Relaxed structures from a DFT study of Nb on Te's site in free-standing monolayer 2H-MoTe2

They can include metastable forms and reference structures, such as a clean host or a free molecule. Learned potentials proposed many of the starting structures, and made any amorphous part.

A slab (Mo36NbTe71, charge +2, net moment 1 μB), relaxed in r2SCAN+rVV10:
108
Lattice="21.2375 0 0 -10.6187 18.3922 0 0 0 20" pbc="T T F"
Te 0.002 2.046 8.014
Te 3.569 2.018 8.274
Te 17.681 2.025 8.287
Te -1.759 5.131 8.288
Te 1.762 5.15 8.275
Te 0.002 8.212 8.337
Te -8.821 17.369 8.282
Te -5.275 17.354 8.337
Te 5.279 17.354 8.337
Te 8.82 17.363 8.281
Te 14.159 2.048 8.378
Te 7.08 2.051 8.374
Te 10.622 2.051 8.39
Te 5.314 5.112 8.353
Te 8.851 5.11 8.386
Te 12.389 5.112 8.387
Te 15.932 5.108 8.358
Te -3.544 8.169 8.376
Te 3.545 8.173 8.374
Te 7.081 8.176 8.385
Te 10.621 8.174 8.388
Te 14.157 8.17 8.385
Te -5.313 11.236 8.387
Te -1.774 11.244 8.376
Te 1.774 11.248 8.379
Te 5.317 11.238 8.388
Te 8.851 11.238 8.384
Te 12.385 11.239 8.382
Te -7.086 14.304 8.373
Te -3.538 14.3 8.376
Te 0.002 14.306 8.384
Te 3.537 14.298 8.379
Te 7.081 14.304 8.375
Te 10.62 14.307 8.353
Te -1.762 17.371 8.379
Te 1.762 17.374 8.38
Mo -0.003 0.182 9.999
Mo -1.607 2.969 10.008
Mo 1.631 2.987 9.982
Mo 17.698 0.001 10.091
Mo 5.262 3.071 10.136
Mo 15.974 3.067 10.142
Mo -3.513 6.089 10.141
Mo -0.001 6.135 10.092
Mo 3.522 6.089 10.136
Mo -8.874 15.372 10.137
Mo 8.875 15.364 10.137
Mo -7.076 18.39 10.09
Mo 7.072 0.002 10.162
Mo 10.617 0.005 10.183
Mo 8.842 3.068 10.183
Mo 12.401 3.073 10.185
Mo 7.071 6.127 10.176
Mo 10.618 6.133 10.187
Mo 14.174 6.121 10.179
Mo -1.763 9.186 10.163
Mo 1.766 9.19 10.163
Mo 5.307 9.189 10.182
Mo 8.852 9.194 10.186
Mo 12.391 9.198 10.185
Mo 15.927 9.185 10.181
Mo -3.54 12.262 10.179
Mo -0.004 12.258 10.178
Mo 3.545 12.258 10.182
Mo 7.09 12.269 10.181
Mo 10.617 12.278 10.175
Mo 14.149 12.266 10.179
Mo -5.316 15.337 10.161
Mo -1.773 15.326 10.177
Mo 1.776 15.332 10.179
Mo 5.31 15.339 10.164
Mo 3.552 18.388 10.165
Nb 0.048 2.054 11.755
Te 3.404 2.032 11.876
Te 17.837 2.03 11.881
Te -1.683 4.993 11.886
Te 1.693 4.999 11.875
Te 0.002 8.144 11.943
Te -7.108 14.342 11.95
Te -5.335 17.387 11.941
Te 5.34 17.387 11.944
Te -8.907 17.503 11.882
Te 8.907 17.494 11.877
Te 10.62 2.049 11.979
Te 14.204 2.047 11.956
Te 7.032 2.052 11.952
Te 5.283 5.094 11.954
Te 8.84 5.109 11.981
Te 12.398 5.111 11.982
Te 15.962 5.091 11.959
Te -3.522 8.134 11.953
Te 3.522 8.131 11.952
Te 7.074 8.169 11.98
Te 10.622 8.176 11.986
Te 14.163 8.166 11.98
Te -5.313 11.239 11.973
Te -1.772 11.227 11.971
Te 1.769 11.229 11.971
Te 5.316 11.238 11.978
Te 8.855 11.248 11.979
Te 12.383 11.25 11.978
Te -3.553 14.312 11.97
Te 0.001 14.306 11.973
Te 3.55 14.309 11.973
Te 7.106 14.343 11.952
Te 10.62 14.342 11.954
Te -1.781 17.376 11.971
Te 1.779 17.378 11.974

A slab (Mo36NbTe71, charge +1), relaxed in r2SCAN+rVV10:
108
Lattice="21.2375 0 0 -10.6187 18.3922 0 0 0 20" pbc="T T F"
Te 0 2.044 8.004
Te 3.567 2.019 8.271
Te 17.673 2.02 8.275
Te -1.762 5.142 8.274
Te 1.762 5.145 8.271
Te -0.001 8.217 8.331
Te -5.273 17.349 8.333
Te 5.273 17.349 8.333
Te -8.814 17.358 8.272
Te 8.813 17.36 8.272
Te 7.081 2.05 8.378
Te 14.156 2.049 8.378
Te 10.619 2.05 8.392
Te 5.313 5.11 8.353
Te 8.851 5.112 8.395
Te 12.387 5.112 8.396
Te 15.925 5.11 8.354
Te -3.546 8.173 8.378
Te 3.546 8.174 8.376
Te 7.083 8.174 8.395
Te 10.619 8.174 8.399
Te 14.155 8.174 8.396
Te -5.315 11.236 8.392
Te -1.775 11.247 8.383
Te 1.775 11.248 8.383
Te 5.315 11.237 8.391
Te 8.851 11.237 8.395
Te 12.387 11.236 8.396
Te -7.083 14.3 8.378
Te -3.536 14.297 8.384
Te -0.001 14.305 8.386
Te 3.535 14.297 8.383
Te 7.083 14.3 8.377
Te 10.618 14.301 8.353
Te -1.761 17.371 8.383
Te 1.76 17.371 8.384
Mo 0.001 0.169 9.979
Mo -1.62 2.979 9.984
Mo 1.624 2.981 9.978
Mo 5.26 3.07 10.133
Mo 15.976 3.07 10.134
Mo -0.001 6.139 10.08
Mo 3.52 6.087 10.131
Mo 17.718 6.086 10.134
Mo 8.876 15.366 10.133
Mo 12.36 15.367 10.133
Mo -7.074 18.388 10.08
Mo 7.072 18.389 10.082
Mo 7.066 -0.002 10.162
Mo 10.618 0.007 10.184
Mo 8.842 3.068 10.185
Mo 12.396 3.067 10.186
Mo 7.065 6.121 10.18
Mo 10.618 6.134 10.195
Mo 14.173 6.122 10.182
Mo -1.762 9.186 10.162
Mo 1.762 9.186 10.161
Mo 5.307 9.189 10.184
Mo 8.852 9.195 10.195
Mo 12.386 9.194 10.196
Mo 15.929 9.189 10.186
Mo -3.546 12.258 10.184
Mo 0 12.26 10.18
Mo 3.546 12.258 10.184
Mo 7.085 12.267 10.185
Mo 10.619 12.279 10.181
Mo 14.153 12.267 10.186
Mo -5.315 15.339 10.162
Mo -1.772 15.328 10.181
Mo 1.771 15.327 10.181
Mo 5.314 15.339 10.162
Mo 3.552 18.39 10.162
Nb 0.01 2.04 11.729
Te 3.398 2.029 11.866
Te 7.028 2.049 11.948
Te 14.208 2.049 11.949
Te 17.839 2.029 11.867
Te -1.686 4.994 11.866
Te 1.687 4.995 11.863
Te -3.519 8.128 11.949
Te 0 8.14 11.938
Te 3.519 8.128 11.947
Te -7.109 14.346 11.949
Te 7.108 14.346 11.948
Te -5.34 17.388 11.938
Te 5.339 17.387 11.939
Te -8.907 17.499 11.866
Te 8.907 17.499 11.864
Te 10.618 2.048 11.981
Te 5.275 5.089 11.952
Te 8.837 5.107 11.983
Te 12.4 5.107 11.983
Te 15.963 5.088 11.954
Te 7.071 8.165 11.982
Te 10.619 8.174 11.996
Te 14.166 8.165 11.984
Te -5.313 11.237 11.982
Te -1.771 11.225 11.97
Te 1.771 11.225 11.969
Te 5.313 11.237 11.981
Te 8.853 11.251 11.983
Te 12.384 11.251 11.983
Te -3.553 14.312 11.97
Te 0 14.305 11.976
Te 3.552 14.311 11.97
Te 10.618 14.345 11.953
Te -1.782 17.378 11.97
Te 1.781 17.378 11.97

A slab (Mo36NbTe71, charge +1), relaxed in r2SCAN+rVV10:
108
Lattice="21.2375 0 0 -10.6187 18.3922 0 0 0 20" pbc="T T F"
Te 3.605 2.023 8.121
Te 17.63 2.023 8.12
Te -1.788 5.177 8.121
Te 1.783 5.177 8.121
Te -8.8 17.322 8.121
Te 8.796 17.324 8.12
Te 7.064 14.282 8.25
Te 7.103 2.043 8.251
Te 10.617 2.043 8.3
Te 14.13 2.043 8.25
Te 5.303 5.106 8.295
Te 8.851 5.11 8.269
Te 12.381 5.11 8.268
Te 15.929 5.107 8.296
Te -3.555 8.197 8.251
Te -0.003 8.181 8.3
Te 3.55 8.197 8.251
Te 7.08 8.177 8.268
Te 10.616 8.174 8.297
Te 14.152 8.177 8.268
Te -5.311 11.239 8.299
Te -1.772 11.247 8.269
Te 1.768 11.247 8.269
Te 5.307 11.239 8.299
Te 8.846 11.234 8.268
Te 12.387 11.234 8.268
Te -7.068 14.282 8.25
Te -3.535 14.3 8.269
Te -0.002 14.305 8.301
Te 3.531 14.3 8.269
Te 10.616 14.308 8.295
Te -5.306 17.366 8.3
Te -1.765 17.367 8.269
Te 1.761 17.367 8.269
Te 5.302 17.367 8.301
Te -0.002 2.043 8.373
Mo 1.955 3.173 9.922
Mo 19.279 3.173 9.922
Mo 10.617 18.176 9.921
Mo 3.449 0.051 10.006
Mo 17.786 0.052 10.005
Mo 5.293 3 10.035
Mo 15.94 2.999 10.036
Mo -0.002 6.028 10.006
Mo -3.478 6.151 10.036
Mo 3.474 6.15 10.035
Mo -8.801 15.371 10.035
Mo 8.796 15.373 10.035
Mo 7.102 0.024 10.064
Mo 14.13 0.025 10.064
Mo 8.828 3.078 10.075
Mo 12.405 3.078 10.075
Mo 7.096 6.142 10.067
Mo 10.616 6.112 10.077
Mo 14.135 6.142 10.067
Mo -1.807 9.205 10.064
Mo 1.801 9.205 10.064
Mo 5.309 9.173 10.075
Mo 8.831 9.205 10.077
Mo 12.402 9.205 10.077
Mo 15.924 9.173 10.075
Mo -0.002 12.239 10.078
Mo 10.616 12.238 10.066
Mo -3.525 12.271 10.078
Mo 3.521 12.271 10.078
Mo 7.097 12.271 10.075
Mo 14.136 12.271 10.075
Mo -5.321 15.291 10.064
Mo -1.791 15.337 10.079
Mo 1.787 15.338 10.078
Mo 5.317 15.291 10.064
Mo -0.002 18.373 10.079
Nb -0.001 2.044 11.208
Te 3.479 2.039 11.847
Te 17.754 2.039 11.846
Te -1.739 5.061 11.846
Te 1.735 5.06 11.847
Te 5.282 5.094 11.8
Te 15.951 5.094 11.799
Te -0.002 8.126 11.795
Te 10.616 14.334 11.798
Te -8.876 17.422 11.845
Te -5.353 17.393 11.795
Te 5.349 17.394 11.793
Te 8.873 17.423 11.846
Te 7.061 2.047 11.871
Te 10.617 2.046 11.856
Te 14.171 2.047 11.872
Te 8.841 5.11 11.88
Te 12.391 5.11 11.88
Te -3.538 8.159 11.872
Te 3.533 8.158 11.871
Te 7.076 8.168 11.88
Te 10.616 8.174 11.858
Te 14.157 8.169 11.879
Te -5.314 11.238 11.855
Te -1.772 11.231 11.88
Te 1.768 11.231 11.88
Te 5.31 11.238 11.855
Te 8.851 11.243 11.879
Te 12.382 11.243 11.879
Te -7.092 14.315 11.871
Te -3.549 14.309 11.88
Te -0.002 14.305 11.857
Te 3.545 14.309 11.88
Te 7.088 14.316 11.871
Te -1.779 17.374 11.88
Te 1.775 17.374 11.88

A slab (Mo36NbTe71, net moment 1 μB), relaxed in r2SCAN+rVV10:
108
Lattice="21.2375 0 0 -10.6187 18.3922 0 0 0 20" pbc="T T F"
Te 17.622 2.016 8.085
Te -1.781 5.236 8.102
Te -8.745 17.297 8.1
Te 8.786 17.319 8.083
Te 3.536 2.048 8.21
Te 1.771 5.105 8.21
Te -3.551 8.23 8.236
Te -7.036 14.267 8.235
Te 7.077 2.05 8.295
Te 10.613 2.045 8.343
Te 14.13 2.04 8.272
Te 5.29 5.098 8.338
Te 8.835 5.105 8.309
Te 12.374 5.105 8.288
Te 15.935 5.092 8.324
Te 0.011 8.19 8.314
Te 3.543 8.17 8.295
Te 7.069 8.165 8.308
Te 10.606 8.167 8.326
Te 14.15 8.174 8.275
Te -5.3 11.245 8.302
Te 1.781 11.249 8.296
Te 5.307 11.234 8.342
Te 8.837 11.229 8.287
Te 12.384 11.232 8.274
Te -1.754 11.261 8.276
Te -3.513 14.308 8.275
Te 0.015 14.314 8.329
Te 3.54 14.308 8.298
Te 7.06 14.283 8.27
Te 10.608 14.32 8.322
Te -5.29 17.373 8.314
Te -1.756 17.377 8.297
Te 1.772 17.37 8.298
Te -0.071 2.003 8.394
Te 5.33 17.383 8.368
Mo 19.194 3.22 9.875
Mo 10.615 18.077 9.873
Mo 3.466 0.03 10.023
Mo 17.871 0.1 10.036
Mo 15.965 2.951 10.047
Mo 1.812 3.091 10.033
Mo -0.011 6.053 10.024
Mo -3.47 6.201 10.024
Mo -8.753 15.352 10.022
Mo 8.767 15.415 10.045
Mo 7.108 0.02 10.093
Mo 14.123 0.042 10.097
Mo 5.272 3.008 10.085
Mo 8.817 3.076 10.113
Mo 12.418 3.083 10.104
Mo 3.471 6.127 10.085
Mo 7.084 6.134 10.112
Mo 10.613 6.105 10.105
Mo 14.127 6.143 10.075
Mo -1.807 9.223 10.067
Mo 1.801 9.211 10.093
Mo 5.302 9.163 10.113
Mo 8.823 9.205 10.105
Mo 12.405 9.206 10.086
Mo 15.929 9.179 10.073
Mo 0.008 12.244 10.098
Mo 10.613 12.228 10.073
Mo -3.511 12.278 10.082
Mo 3.52 12.282 10.111
Mo 7.109 12.279 10.103
Mo 14.143 12.271 10.072
Mo -5.305 15.281 10.066
Mo -1.781 15.343 10.098
Mo 1.801 15.346 10.11
Mo 5.328 15.276 10.096
Mo 0.008 18.366 10.111
Nb -0.365 1.83 11.265
Te -1.767 5.089 11.824
Te 15.972 5.091 11.777
Te -0.014 8.138 11.811
Te 10.625 14.352 11.775
Te -8.865 17.383 11.823
Te -5.348 17.377 11.811
Te 5.39 17.417 11.791
Te 3.439 2.015 11.884
Te 7.047 2.04 11.906
Te 10.622 2.048 11.88
Te 14.19 2.055 11.904
Te 17.821 2.061 11.911
Te 1.695 5.037 11.884
Te 5.268 5.085 11.858
Te 8.84 5.108 11.915
Te 12.401 5.116 11.904
Te 3.52 8.149 11.906
Te -3.539 8.18 11.876
Te 7.073 8.168 11.915
Te 10.621 8.177 11.874
Te 14.165 8.171 11.883
Te -5.308 11.241 11.85
Te -1.769 11.238 11.889
Te 1.769 11.235 11.907
Te 5.314 11.241 11.879
Te 8.861 11.248 11.902
Te 12.388 11.248 11.882
Te -7.074 14.303 11.875
Te -3.541 14.307 11.889
Te 0.005 14.308 11.877
Te 3.554 14.317 11.916
Te 7.104 14.327 11.903
Te -1.775 17.372 11.907
Te 1.787 17.377 11.917
Te 8.925 17.466 11.91

A slab (Mo36NbTe71, net moment 1 μB), relaxed in r2SCAN+rVV10:
108
Lattice="21.2375 0 0 -10.6187 18.3922 0 0 0 20" pbc="T T F"
Te -0.05 2.074 7.984
Te 1.757 5.179 8.236
Te 8.782 17.348 8.235
Te 3.519 1.993 8.323
Te 17.655 2.029 8.272
Te 5.304 5.096 8.341
Te -1.777 5.155 8.272
Te -0.009 8.226 8.321
Te 10.628 14.318 8.341
Te -5.215 17.317 8.288
Te -8.815 17.416 8.323
Te 5.261 17.354 8.321
Te 7.065 2.033 8.391
Te 10.612 2.05 8.394
Te 14.147 2.055 8.38
Te 8.842 5.105 8.399
Te 12.381 5.115 8.4
Te 15.918 5.116 8.361
Te -3.554 8.181 8.38
Te 3.545 8.183 8.363
Te 7.081 8.171 8.386
Te 10.617 8.176 8.395
Te 14.15 8.18 8.4
Te -5.317 11.245 8.394
Te 5.313 11.238 8.374
Te 8.853 11.241 8.386
Te 12.389 11.25 8.4
Te -1.774 11.25 8.379
Te 1.773 11.253 8.371
Te -7.076 14.325 8.391
Te -3.525 14.29 8.392
Te 0.003 14.304 8.38
Te 3.531 14.298 8.37
Te 7.075 14.297 8.363
Te -1.748 17.367 8.392
Te 1.759 17.371 8.379
Mo -0.099 0.202 9.961
Mo -1.645 2.995 9.971
Mo 1.547 3.051 9.961
Mo 5.253 3.075 10.134
Mo 15.962 3.073 10.136
Mo 3.514 6.094 10.111
Mo 17.71 6.099 10.136
Mo 0.008 6.153 10.067
Mo 1.758 9.195 10.146
Mo 5.305 15.339 10.146
Mo 8.869 15.369 10.111
Mo 12.352 15.373 10.134
Mo -6.917 18.3 10.109
Mo 7.065 18.376 10.067
Mo 10.63 0.008 10.187
Mo 8.835 3.058 10.188
Mo 12.386 3.069 10.188
Mo 7.049 6.122 10.173
Mo 10.611 6.138 10.194
Mo 14.166 6.127 10.185
Mo -5.312 9.199 10.188
Mo -1.763 9.194 10.158
Mo 5.307 9.196 10.17
Mo 8.848 9.197 10.186
Mo 12.379 9.201 10.194
Mo -3.539 12.25 10.187
Mo -7.078 12.28 10.188
Mo 0.004 12.262 10.175
Mo 3.547 12.259 10.17
Mo 7.079 12.264 10.17
Mo 10.611 12.294 10.173
Mo -1.754 15.319 10.184
Mo 1.772 15.325 10.174
Mo -5.286 15.351 10.172
Mo -3.548 18.362 10.172
Mo 3.546 18.39 10.157
Nb 0.003 2.044 11.722
Te 3.344 2.016 11.826
Te -8.922 17.556 11.825
Te 7.011 2.04 11.945
Te 14.201 2.047 11.948
Te 17.839 2.023 11.858
Te -1.68 4.999 11.858
Te 1.686 5.021 11.855
Te 5.256 5.088 11.947
Te -3.52 8.137 11.948
Te 0.001 8.145 11.926
Te 3.518 8.133 11.927
Te 7.105 14.346 11.927
Te -7.109 14.368 11.945
Te 10.61 14.364 11.947
Te 5.336 17.386 11.926
Te 8.883 17.489 11.855
Te 10.612 2.047 11.985
Te 8.822 5.106 11.974
Te 12.391 5.11 11.982
Te 15.959 5.092 11.955
Te 7.064 8.168 11.969
Te 10.61 8.18 11.991
Te 14.159 8.174 11.982
Te -5.315 11.245 11.985
Te -1.762 11.225 11.969
Te 1.775 11.226 11.958
Te 5.311 11.239 11.968
Te 8.848 11.257 11.97
Te 12.378 11.266 11.974
Te -3.536 14.3 11.972
Te 0.012 14.299 11.976
Te 3.555 14.309 11.958
Te -5.274 17.351 12.016
Te -1.762 17.372 11.972
Te 1.787 17.373 11.968

A slab (Mo36NbTe71, net moment 1 μB), relaxed in r2SCAN+rVV10:
108
Lattice="21.2375 0 0 -10.6187 18.3922 0 0 0 20" pbc="T T F"
Te -1.798 5.271 8.089
Te -8.704 17.259 8.075
Te 3.514 2.032 8.243
Te 17.608 2.02 8.156
Te 1.747 5.086 8.245
Te -3.557 8.246 8.244
Te -7.02 14.251 8.243
Te 8.785 17.321 8.168
Te 7.066 2.046 8.311
Te 10.602 2.048 8.341
Te 14.135 2.057 8.312
Te 5.272 5.088 8.347
Te 8.82 5.101 8.328
Te 12.36 5.106 8.306
Te 15.917 5.124 8.297
Te 0.013 8.201 8.308
Te 3.535 8.16 8.313
Te 7.057 8.156 8.328
Te 10.592 8.162 8.325
Te 14.14 8.179 8.287
Te -5.294 11.246 8.288
Te 5.307 11.226 8.342
Te 8.831 11.222 8.308
Te 12.382 11.225 8.287
Te -1.746 11.267 8.284
Te 1.788 11.251 8.312
Te -3.5 14.307 8.282
Te 0.026 14.318 8.325
Te 3.554 14.308 8.326
Te 7.084 14.287 8.313
Te 10.628 14.294 8.297
Te -5.271 17.364 8.305
Te -1.748 17.377 8.31
Te 1.776 17.38 8.323
Te 5.295 17.366 8.314
Te -0.1 1.983 8.402
Mo 19.228 3.298 9.89
Mo 10.735 18.068 9.882
Mo -0.039 6.086 10.033
Mo -3.514 6.211 10.025
Mo -8.76 15.31 10.022
Mo -7.128 18.376 10.029
Mo 7.105 0.009 10.102
Mo 14.165 0.018 10.113
Mo 17.717 0.034 10.053
Mo 1.754 3.05 10.052
Mo 5.259 3.006 10.1
Mo 15.956 3.048 10.069
Mo 8.815 3.065 10.126
Mo 12.384 3.08 10.119
Mo 3.463 6.114 10.101
Mo 7.059 6.121 10.128
Mo 10.6 6.115 10.117
Mo 14.132 6.142 10.084
Mo -5.314 9.202 10.075
Mo -1.796 9.226 10.07
Mo 1.789 9.209 10.104
Mo 5.293 9.169 10.128
Mo 8.824 9.192 10.118
Mo 12.384 9.196 10.093
Mo 10.616 12.239 10.084
Mo -7.075 12.252 10.075
Mo -3.516 12.273 10.084
Mo 0.014 12.26 10.106
Mo 3.54 12.269 10.125
Mo 7.09 12.258 10.12
Mo -5.291 15.286 10.068
Mo -1.762 15.336 10.105
Mo 1.795 15.342 10.122
Mo 5.333 15.331 10.114
Mo 8.852 15.368 10.07
Mo 0.007 18.387 10.124
Nb -0.433 1.788 11.217
Te -1.794 5.134 11.846
Te 15.956 5.137 11.822
Te -0.019 8.151 11.832
Te 10.661 14.324 11.822
Te -8.825 17.336 11.848
Te -5.332 17.362 11.831
Te 3.421 1.986 11.88
Te 7.037 2.032 11.914
Te 10.609 2.049 11.909
Te 14.186 2.071 11.896
Te 17.786 2.064 11.868
Te 1.661 5.025 11.882
Te 5.248 5.073 11.881
Te 8.827 5.103 11.924
Te 12.39 5.12 11.909
Te 3.508 8.141 11.915
Te -3.546 8.197 11.872
Te 7.063 8.16 11.925
Te 10.613 8.173 11.896
Te 14.158 8.18 11.881
Te -5.301 11.243 11.868
Te -1.766 11.242 11.889
Te 1.77 11.238 11.913
Te 5.311 11.231 11.91
Te 8.86 11.241 11.909
Te 12.393 11.24 11.882
Te -7.059 14.287 11.87
Te -3.532 14.304 11.889
Te 0.011 14.309 11.897
Te 3.564 14.317 11.917
Te 7.121 14.325 11.897
Te -1.77 17.369 11.913
Te 1.788 17.385 11.918
Te 5.35 17.399 11.88
Te 8.916 17.464 11.852

A slab (Mo36NbTe71, net moment 1 μB), relaxed in r2SCAN+rVV10:
108
Lattice="21.2375 0 0 -10.6187 18.3922 0 0 0 20" pbc="T T F"
Te 0 1.99 7.984
Te 3.594 2.002 8.236
Te 17.644 2.002 8.236
Te -1.714 5.12 8.324
Te 1.715 5.12 8.324
Te 5.295 5.114 8.34
Te 15.942 5.114 8.339
Te 0 8.286 8.286
Te -8.814 17.346 8.273
Te -5.27 17.342 8.321
Te 5.269 17.341 8.32
Te 8.814 17.346 8.273
Te 7.089 2.048 8.363
Te 14.148 2.048 8.363
Te 10.619 2.052 8.373
Te 8.847 5.116 8.384
Te 12.391 5.116 8.384
Te -3.522 8.171 8.389
Te 3.522 8.17 8.389
Te 7.071 8.174 8.398
Te 10.619 8.176 8.392
Te 14.167 8.174 8.397
Te -5.31 11.235 8.391
Te 5.31 11.235 8.391
Te 8.849 11.235 8.398
Te 12.388 11.235 8.397
Te -1.776 11.264 8.391
Te 1.776 11.264 8.391
Te -7.082 14.295 8.379
Te -3.534 14.301 8.378
Te 0 14.313 8.378
Te 3.533 14.3 8.378
Te 7.082 14.295 8.379
Te 10.619 14.299 8.359
Te -1.758 17.371 8.37
Te 1.757 17.371 8.37
Mo 0 0.149 9.972
Mo -1.644 2.883 9.962
Mo 1.644 2.882 9.962
Mo 3.563 0 10.067
Mo 17.674 0 10.067
Mo 5.264 3.067 10.111
Mo 15.973 3.067 10.111
Mo 3.521 6.08 10.133
Mo 17.717 6.08 10.133
Mo 0 6.323 10.109
Mo 8.871 15.358 10.135
Mo 12.366 15.358 10.135
Mo -3.547 18.386 10.147
Mo 3.547 18.386 10.146
Mo 10.619 0.012 10.17
Mo 8.848 3.068 10.169
Mo 12.389 3.068 10.169
Mo 7.056 6.112 10.171
Mo 10.619 6.135 10.183
Mo 14.182 6.112 10.171
Mo -5.294 9.194 10.185
Mo -1.737 9.207 10.17
Mo 1.737 9.207 10.17
Mo 5.294 9.193 10.186
Mo 8.851 9.19 10.191
Mo 12.387 9.19 10.191
Mo -7.079 12.262 10.186
Mo -3.552 12.271 10.185
Mo 0 12.284 10.182
Mo 3.552 12.271 10.185
Mo 7.079 12.262 10.186
Mo 10.619 12.275 10.183
Mo -5.309 15.338 10.157
Mo -1.767 15.334 10.173
Mo 1.767 15.334 10.173
Mo 5.309 15.338 10.157
Nb -0.001 2.053 11.722
Te -1.648 4.958 11.824
Te 1.648 4.958 11.825
Te 3.421 2.019 11.855
Te 7.033 2.05 11.927
Te 14.205 2.05 11.926
Te 17.816 2.019 11.855
Te 5.265 5.077 11.947
Te 15.973 5.078 11.946
Te -3.502 8.122 11.942
Te 3.502 8.122 11.943
Te -7.102 14.345 11.947
Te 7.102 14.345 11.947
Te -5.335 17.389 11.926
Te 5.334 17.389 11.926
Te -8.9 17.507 11.858
Te 8.899 17.507 11.858
Te 10.619 2.05 11.968
Te 8.836 5.105 11.968
Te 12.402 5.105 11.968
Te 0 8.219 12.016
Te 7.063 8.158 11.971
Te 10.619 8.169 11.988
Te 14.175 8.158 11.971
Te -5.309 11.237 11.983
Te -1.774 11.25 11.969
Te 1.774 11.25 11.97
Te 5.309 11.237 11.983
Te 8.85 11.245 11.979
Te 12.387 11.245 11.979
Te -3.549 14.323 11.967
Te 0 14.322 11.976
Te 3.549 14.323 11.967
Te 10.619 14.345 11.954
Te -1.779 17.386 11.958
Te 1.779 17.386 11.958

A slab (Mo36NbTe71, charge +1), relaxed in HSE06:
108
Lattice="21.0747 0 0 -10.5374 18.2512 0 0 0 20" pbc="T T F"
Te 0 2.029 8.03
Te 3.534 2.003 8.287
Te 17.542 2.005 8.288
Te -1.747 5.1 8.289
Te 1.745 5.102 8.286
Te -0.001 8.151 8.335
Te -8.747 17.229 8.284
Te -5.234 17.218 8.336
Te 5.233 17.218 8.334
Te 8.747 17.23 8.283
Te 7.021 2.034 8.38
Te 10.537 2.035 8.386
Te 14.053 2.034 8.379
Te 5.268 5.069 8.355
Te 8.781 5.072 8.388
Te 12.293 5.072 8.388
Te 15.807 5.069 8.356
Te -3.517 8.106 8.38
Te 3.515 8.107 8.378
Te 7.026 8.11 8.387
Te 10.537 8.111 8.385
Te 14.048 8.11 8.388
Te -5.275 11.15 8.386
Te -1.762 11.16 8.38
Te 1.76 11.16 8.38
Te 5.273 11.15 8.384
Te 8.783 11.152 8.386
Te 12.292 11.152 8.387
Te -7.031 14.194 8.379
Te -3.51 14.188 8.381
Te -0.001 14.196 8.379
Te 3.508 14.188 8.379
Te 7.03 14.194 8.377
Te 10.538 14.196 8.353
Te -1.749 17.239 8.381
Te 1.748 17.239 8.38
Mo 0 0.166 9.99
Mo -1.607 2.956 9.997
Mo 1.611 2.958 9.993
Mo 15.854 3.05 10.134
Mo 5.219 3.05 10.134
Mo 3.495 6.039 10.132
Mo 17.579 6.038 10.134
Mo -0.001 6.097 10.087
Mo 8.811 15.246 10.13
Mo 12.262 15.247 10.132
Mo -7.015 18.245 10.086
Mo 7.014 18.245 10.085
Mo 10.537 0.009 10.172
Mo 8.775 3.045 10.173
Mo 12.299 3.044 10.173
Mo 7.009 6.075 10.168
Mo 10.537 6.089 10.177
Mo 14.065 6.075 10.169
Mo -1.747 9.117 10.156
Mo 1.746 9.117 10.155
Mo 5.267 9.12 10.172
Mo 8.785 9.123 10.176
Mo 12.289 9.123 10.177
Mo 15.806 9.119 10.174
Mo -3.52 12.164 10.172
Mo -0.001 12.168 10.169
Mo 3.519 12.164 10.171
Mo 7.029 12.171 10.171
Mo 10.537 12.185 10.167
Mo 14.044 12.171 10.173
Mo -5.272 15.222 10.156
Mo -1.756 15.21 10.169
Mo 1.755 15.209 10.168
Mo 5.271 15.222 10.153
Mo -3.526 18.248 10.156
Mo 3.525 18.248 10.155
Nb 0.007 2.019 11.742
Te 3.38 2.011 11.866
Te 6.98 2.034 11.934
Te 14.095 2.033 11.934
Te 17.695 2.01 11.865
Te -1.675 4.963 11.865
Te 1.675 4.964 11.863
Te 5.24 5.055 11.944
Te 15.834 5.053 11.945
Te -3.495 8.07 11.934
Te 0 8.086 11.931
Te 3.494 8.071 11.933
Te -7.053 14.231 11.934
Te 7.052 14.231 11.931
Te 10.536 14.228 11.943
Te 5.291 17.25 11.929
Te -5.292 17.251 11.931
Te -8.833 17.359 11.865
Te 8.832 17.359 11.861
Te 10.537 2.033 11.962
Te 8.772 5.07 11.961
Te 12.302 5.07 11.961
Te 7.02 8.105 11.96
Te 10.537 8.112 11.97
Te 14.054 8.104 11.961
Te -1.758 11.143 11.952
Te 1.757 11.143 11.951
Te -5.274 11.151 11.963
Te 5.272 11.152 11.961
Te 8.785 11.162 11.959
Te 12.289 11.161 11.96
Te -3.522 14.2 11.952
Te 0 14.196 11.958
Te 3.522 14.2 11.951
Te -1.765 17.244 11.952
Te 1.765 17.244 11.951
